DFT results

formula	space group	case	method	remark	result
Zr3Te	No. 86	neutral Zr vacancy, site 8g at 0.1 0.23 0.04, Zr-rich	r2SCAN meta-GGA	-	formation energy 1.1 eV
K2LiGaF6	No. 225	self-localized hole	r2SCAN meta-GGA	-	self-trapping energy 1.59 eV; height of the level above the top of the valence band 4.34 eV; lattice deformation energy 2.75 eV
chalcopyrite silver gallium selenide	-	Ag on the Ga site, in the growth that favours it most	r2SCAN with HSE06 band edges	further charges may be stable	formation energy (EF = Eg/2) 0.87 eV
Te2O3F2	P-1	Nb on Te's site, site 2i at 0.12 0.4 0.22	r2SCAN+rVV10 with HSE06 band edges	-	unpaired-spin count for q = +1 0.00; unpaired-spin count for q = 0 1; unpaired-spin count for q = -1 0.00
SrSnV2O8	C2/c	Sn on V's site, in the growth that favours it most	r2SCAN with HSE06 band edges	-	formation energy (EF = Eg/2) 3.05 eV
A-lanthanum oxide	-	pair made of Hf incorporated on the La sublattice and Ge incorporated on the La sublattice	HSE06 hybrid DFT	the host may rearrange around Ge_La–Hf_La(0)	(2+/0) thermodynamic transition level above the valence band edge 3.30 eV; (2+/0) thermodynamic transition level below the conduction band edge 2.01 eV
rutile titanium dioxide	-	pair made of Nb incorporated on the Ti sublattice and Mg incorporated on the Ti sublattice	HSE06 hybrid DFT	sensitive to the host's soft mode; shallow levels aren't counted	most negative stable charge state -1 e
Hf2PtAl3	R-3m	(01-12) surface, ending in Hf over PtAl	r2SCAN meta-GGA	-	work function Φ 3.5 eV